Computed values

1. 4H-silicon carbide in P6_3mc, no. 186, Si-site Mg next to an interstitial F atom, at the h site of Si, total magnetic moment 0 μ_B for q = -1 and 1 μ_B for q = -2, metastable configuration for q = -1: HISS (remark: a lower electronic state was found; one charge is never the lowest (negative U); one vibration describes it poorly; from an extrapolated curve; such values missed their lab check) Huang Rhys factor (charge -2, from the geometry of charge -1) 120
2. α-tellurium dioxide, Te-site vanadium, growth conditions chosen to minimise the dopant's formation energy, chemical potentials of -4.89 eV (V) and 0 eV (Te) referenced to the elements: r2SCAN with HSE06 band edges (remark: not checked against measurements) formation energy with Fermi level at valence band top (charge +1) -0.96 eV, formation energy with Fermi level at valence band top (charge 0) 1.27 eV, formation energy with Fermi level at valence band top (charge -1) 3.93 eV, formation energy with Fermi level at valence band top (charge -2) 7.05 eV, formation energy with Fermi level at valence band top (charge -3) 10.24 eV, formation energy with Fermi level in mid gap 1.12 eV
3. the reaction cyclo[CH(SiCl2)CHCHCHCH]* → (Cp)* + SiCl2* on Si-terminated HfSi(210) (axes b < c < a): optB88-vdW//rev-vdW-DF2 (remark: not checked against measurements) reaction energy (each species adsorbed separately) -0.37 eV
4. O_N centre near the interface of Al2O3-capped Al0.25Ga0.75N(0001), 3.6 Å inside Al0.25Ga0.75N from interface 1, Al2O3/Al0.25Ga0.75N on the (0001) Ga face: HISS (remark: one site in one model; the same calculation in HSE06 missed its lab check) transition level above valence band of Al0.25Ga0.75N (+1/-1) 4.30 eV